Ga₂Al₂N₃P (Cmm2); MACE-MPA-0 (machine-learned potential); E_form: -0.65 eV atom⁻¹
Zr₂TiSn (P4/mmm); r²SCAN; density of electronic states g(E) within roughly 0.4 eV on either side of the Fermi level: 1.191 states/eV per atom; ω_max(Γ) of the simulation cell: 211.2 1/cm
Rb3GaH6 (Fm-3m); WC (remark: doubtful); harmonic average of the effective mass of holes over crystal directions: 1.483 m₀
TiRhCu (C2/c); HISS; density of electronic states g(E) within roughly 0.2 eV on either side of the Fermi level: 0.271 states/eV per atom
LaAu₂Si₂ (I4/mmm); MS2; density of electronic states g(E) within roughly 0.2 eV on either side of the Fermi level: 0.266 states/eV per atom
In₄GaAsBi₄ (R3m); PET-OMat-S (machine-learned potential); E_form: 0.01 eV atom⁻¹
Ba₂Sb₂O₅ (P2₁/c); GW (G0W0@r2SCAN); theoretical band gap: 3.05 eV
Ni₂CuAg₅ (P2/m); PBEsol; V/N: 14.5 A^3/atom
ordered GaP₀.₂As₀.₂Sb₀.₆ (R3m); r²SCAN; lowest zone-centre optic mode frequency (negative when imaginary): 37.69 1/cm
Zr2NbCo2 (Immm); HSE06; lowest zone-centre optic mode frequency (negative when imaginary): 116.9 1/cm
ordered In₀.₈Ga₀.₂As (Imm2); PET-OMAD-S (machine-learned potential); lowest zone-centre optic mode frequency (negative when imaginary): 42.93 1/cm
Ga₂AlBP₄ (P3m1); GFN1-xTB (tight binding); V/N: 19.6 A^3/atom
CaTaIr (P4/nmm); rSCAN; density of electronic states g(E) within roughly 0.2 eV on either side of the Fermi level: 0.630 states/eV per atom
CuIn₂AsTe₂ (I4̄m2); M08-SO; theoretical band gap: 1.76 eV
K2SnTaO6 (Fm-3m); HSE06; density of electronic states g(E) within roughly 0.2 eV on either side of the Fermi level: 0.428 states/eV per atom; modulus of rigidity (Hill average): 97.33 GPa; Hill Young's modulus E_H: 245.5 GPa; elastic constant C11: 345.0 GPa; elastic constant C12: 84.27 GPa; elastic constant C44: 79.93 GPa
SrClBr (R3̄m), +1% biaxial strain in (112̄0), no Poisson relaxation; r²SCAN; mean nearest-neighbor separation: 3.042 angstrom; minimum distance from Cl to its nearest neighbors: 2.986 angstrom; maximum distance from Cl to its first-shell neighbors: 3.116 angstrom